First-principles data

HSE06 + transition-state theory with a kT/h prefactor run on SiO₂/Si₀.₇₅Ge₀.₂₅(001) strained to Si, Si dangling bond (backed by two Si and one Ge, a model of the Pb1 centre) near the interface, 1.0 Å into the Si0.75Ge0.25 from interface 1, total charge 0, reaction: Si-F + H2O → Si-OH + HF (remark: one path at one site in one model; a higher saddle may be missing; not checked against measurements) finished: log10 of the zero-point-corrected forward rate per second (at 125 °C) = -4.7, log10 of the zero-point-corrected forward rate per second (at 400 °C) = 2.8, log10 of the zero-point-corrected reverse rate per second (at 125 °C) = -0.5, log10 of the zero-point-corrected reverse rate per second (at 400 °C) = 5.2